Calculated properties

| Formula | Case | Method | Remark | Initial-state O 1s core-level binding energy shift relative to the O average in the defect-free film [eV] | ΔEB(O 1s, initial state) with respect to the same site in the defect-free cell [eV] |
|---|---|---|---|---|---|
| amorphous form of InGaZnO4 | O atom (bonded to 2 In and 1 Ga; to 3 In and 1 Ga without the defect; 2.63 Å from the defect) at an O vacancy holding one H (charge +1; as H on metal; the missing O was bonded to 1 In, 2 Ga and 1 Zn; nearest metals Ga at 1.8 Å, Zn at 2.1 Å, In at 2.3 Å, Ga at 2.3 Å and Ga at 3.4 Å) | r2SCAN meta-GGA | not checked against measurements; a learned potential made the glass; without the cell's charged background, about 0.2 eV higher per unit of positive charge; with the core hole its sign may differ | 0.03 | -0.31 |
| amorphous oxide with a metal composition of In:Ga:Zn = 4:1:1 | O atom (bonded to 3 In and 1 Zn; 3.20 Å from the defect) at interstitial H (charge -1; as a hydroxyl; nearest metals In at 2.4 Å, In at 2.4 Å, In at 2.5 Å, In at 2.9 Å and Ga at 3.0 Å) | r2SCAN meta-GGA | not checked against measurements; a learned potential made the glass; metals trap two of the electrons, and in HSE06 such forms are almost never as stable as charge +1; includes a lasting rearrangement of the glass; without the cell's charged background, about 0.2 eV higher per unit of positive charge; with the core hole its sign may differ | 0.45 | 0.06 |
| amorphous In-Ga-Zn oxide (In:Ga:Zn = 10:1:1) | O atom (bonded to 2 In and 1 Ga; 3.00 Å from the defect) at interstitial H (charge -1; as a hydroxyl; nearest metals Ga at 2.4 Å, In at 2.8 Å, In at 3.0 Å, In at 3.1 Å and In at 3.1 Å) | r2SCAN meta-GGA | not checked against measurements; a learned potential made the glass; metals trap two of the electrons, and in HSE06 such forms are almost never as stable as charge +1; includes a lasting rearrangement of the glass; without the cell's charged background, about 0.2 eV higher per unit of positive charge; with the core hole its sign may differ | -0.19 | -0.36 |
| amorphous oxide with a metal composition of In:Ga:Zn = 1:1:4 | O atom (bonded to 1 In and 3 Zn; 2.91 Å from the defect) at an O vacancy (charge 0; the missing O was bonded to 1 In, 1 Ga and 1 Zn; nearest metals Ga at 1.4 Å, Zn at 1.5 Å, In at 2.8 Å, Ga at 3.3 Å and Zn at 3.5 Å) | r2SCAN meta-GGA | not checked against measurements; a learned potential made the glass; with the core hole its sign may differ | 0.23 | 0.02 |